First-principles data

Within r2SCAN, RhIr₄Cd₂SiB₂ (P4/mbm, no. 127) is found to have a net moment of 0.00 μB/atom.